Calculated properties

When a surface N atom (bonded to H and Si, and to Si of the adsorbate; donating an H bond to N; level with the adsorbate-free surface's top heavy atom) beside the adsorbed product of the step N-H* + SiMe3Cl → N-SiMe2Cl* + CH4 on β-Si₃N₄(0001) (6.0 NH₂/nm², 6.0 NH/nm²) (surface coverage 0.67 nm⁻²) is calculated with r²SCAN on r²SCAN+rVV10 geometries (remark: the product may have lower forms), the ground-state Bader charge of N is -2.04 e and the Bader charge on core-ionised N, counting the hole's positive charge is -1.60 e.